DFT results

Calculations on the reaction (O)2Al(OiPr)* + H2O → (O)2Al(OH)* + iPrOH (co-reactant's ligand exchange; following O-H* + AlMe2(OiPr) → O-AlMe(OiPr)* + CH4 and then O-H* + O-AlMe(OiPr)* → (O)2Al(OiPr)* + CH4; the grafted Al is bonded to two O, one OH and one Si of the surface) on OH-terminated amorphous SiO2 (4.1 OH nm⁻²) (in-plane supercell area of 1.45 nm²) with r2SCAN+rVV10 (remark: not checked against measurements; includes a rearrangement of the surface; one patch of a glass that a learned potential made) yield an energy change on reactant adsorption (adsorbed minus separated) of -1.28 eV.
With RPBE//r2SCAN+rVV10, we obtain for the reaction Si(SiH3)4(g) + H* → Si(SiH3)3* + SiH4(g) (exchange with a surface group; the two bonds swap partners) at a surface Si atom on Si(110):H (in-plane supercell area of 1.25 nm²) (remark: not checked against measurements) an energy change on reactant adsorption (adsorbed minus separated) of 0.22 eV and a net energy change from isolated reactants to isolated products of 0.52 eV.
With HSE06-D3(BJ)//r2SCAN+rVV10, we obtain for the etch step (*GeH)(*Si)2Si(OH) + H2O(g) → (*Si)2Si(OH)2 + *GeH2 (H2O breaking the Si-Ge dimer bond) on Si0.5Ge0.5(100), with OH on each dimer's Si and H on its Ge, on alternate sides of the row (at a site where one Si atom starts bonded to O at 1.66, Si at 2.35, Si at 2.37, Ge at 2.47 Å, 1.22 nm² cell) (remark: not checked against measurements; one random arrangement of the alloy) an energy of adsorption before the reaction step (negative if bound) of -0.60 eV and a reaction energy from the separated reactants to the product of -0.93 eV.
With r2SCAN+rVV10, we obtain for the reaction Si2Cl6(g) → Si2Cl5* + Cl* (dissociative adsorption) at the two atoms of one dimer (bare Ge and bare Ge) on Ge(001)-(2×1) with all other surface sites capped by H (A = 2.56 nm² per surface cell) (remark: not checked against measurements) an energy of adsorption before reaction, with negative values for bound states of -0.52 eV and a reaction energy relative to the separated reactants of -1.92 eV.